{"compound": "IrNiCuAl3", "space_group": "P4mm", "system": "(110) slab, 4.2 Å film", "method": "GGA-PBE", "calculated E_gap [eV]": 0.00}
{"compound": "Ti3CN2", "space_group": "P-3m1", "system": "neutral V_N, 24-atom cell", "method": "GGA-PBE", "average outward displacement of the defect's nearest neighbors [Å]": 0.066, "largest displacement of a host atom [Å]": 0.072}
{"compound": "VMoO5", "space_group": "P4/n", "system": "nanosheet, 2 layers", "method": "r2SCAN+rVV10", "maximum site-projected spin moment [μB]": 0.652}
{"compound": "HfNbCN", "space_group": "R3m", "system": "(11-20) slab, 6.3 Å film", "method": "GGA-PBEsol", "work function φ [eV]": 3.67}
{"compound": "H2NiO2", "space_group": "P-3m1", "system": "sheet, 1 layer", "method": "r2SCAN+rVV10", "net magnetic moment μ [μB per atom]": 0.40}
{"compound": "Hf2Sn2SeS3Te4", "system": "sheet", "method": "GGA-PBEsol", "work function φ [eV]": 5.58}
{"compound": "Ti2IrPtSi4", "space_group": "Pm", "system": "under +1.5% of biaxial strain in the (100) plane (on the ordered crystal's own axes)", "method": "PW91", "DOS within ~0.4 eV of EF [states/eV per atom]": 0.478}
{"compound": "Hf2Zr2C3N", "space_group": "R-3m", "system": "neutral C vacancy (next to 3 Hf and 3 Zr), 32-atom cell, from the pure elements", "method": "MS2", "remark": "doubtful: it includes the strain energy of another functional's geometry", "ΔEf [eV]": 1.95}
{"compound": "PtCuAl4", "space_group": "P4/mmm", "system": "(101) surface, 6.7 Å film", "method": "r2SCAN meta-GGA", "remark": "doubtful: it includes the strain energy of another functional's geometry", "surface formation energy [J m-2]": 1.29}
{"compound": "HfO2", "space_group": "Pca21", "system": "(100) surface, 7.8 Å film", "method": "GGA-PBE", "valence band maximum below the vacuum level [eV]": 6.99}
{"compound": "3R-MoSe2", "space_group": "R3m", "system": "sheet, 1 layer", "method": "PBE+D3(BJ)", "formation enthalpy [eV per atom]": -0.58}
{"compound": "corundum-type In2O3", "system": "(0001) slab, 9.7 Å film", "measured": "In2O3 (Ia-3): electron affinity 4.45 eV", "method": "HSE06 hybrid DFT", "E_vac − E_CBM [eV]": 4.68}
{"compound": "L12 ZnPt3", "system": "(111) slab, 6.8 Å film", "method": "GGA-PBE", "DOS within ~0.2 eV of EF [states/eV per atom]": 0.990}
{"compound": "SnO2", "system": "(110)-oriented film, about 7 Å thick, with Zr for the outermost Sn", "method": "HSEsol", "calculated Eg^dir [eV]": 3.306}
{"compound": "AlN", "system": "(10-10) slab, 13.5 Å film", "measured": "bulk AlN (wurtzite, P63mc): band gap 5.9 eV (300 K)", "method": "HSE06@PBE", "calculated Eg^dir [eV]": 4.116}
{"compound": "cubic K2SiF6", "space_group": "Fm-3m", "system": "(110) slab, 8.8 Å film", "method": "r2SCAN meta-GGA", "remark": "doubtful: it includes the strain energy of another functional's geometry", "surface formation energy [J m-2]": 0.22}